Calculated properties

Crystal & Space group & Case & Theory & Remark & Heat of formation [eV atom⁻¹] \\
\hline
SnIn$_{4}$Ni$_{15}$ & P4/mmm & - & r²SCAN & doubtful & -0.1 \\
Ag$_{2}$SrGeS$_{4}$ & I222 & - & r²SCAN & - & -0.9 \\
ScGeSe3 & Cmc21 & - & vdW-DF2 & - & -0.9 \\
TiZr$_{2}$HfS$_{6}$O$_{2}$ & C2 & - & rMS-RPBEl & - & -1.6 \\
BaSrMg2Bi4 & I4mm & - & r²SCAN & - & -0.8 \\
Ru2ZnAl3 & P4/mmm & - & HSE06 & doubtful: it includes the strain energy of another functional's geometry & -0.7 \\
TiMo4 & R-3m & - & HSE06 & doubtful: it includes the strain energy of another functional's geometry & -0.1 \\
LaFI$_{2}$ & P6$_{3}$/mmc & 2D form, 1 monolayer & SevenNet-0+D3(BJ) (machine-learned potential) & - & -2.6 \\